Computed values

We ran DSH+SOC on Cs2KInBr3Cl in Pm and found that its computed Eg is 5.11 eV.